Simulation summary

Task: estimate the HSE06 on r2SCAN geometries result for a Ga atom (bonded to 5 O; to 4 O without the defect; 3.81 Å from the defect) at an O vacancy holding two H (charge +2; as one H on metal and a hydroxyl; the missing O was bonded to 1 In, 1 Ga and 2 Zn; nearest metals Ga at 1.8 Å, Zn at 2.1 Å, In at 2.3 Å, Zn at 2.5 Å and Zn at 3.3 Å) in a-InGaZnO₄ (cooling rate 270 K/ps) (remark: such values missed their lab check; a learned potential made the glass).
Answer: ⁷¹Ga C_Q -12.0 MHz